DFT results

Sr3Ir2In3 [Cmcm] by DFT (r2SCAN) -> hyperbolic bandwidth 0.00 eV, mean imaginary part of the interband dielectric function from 800 to 2500 nm 33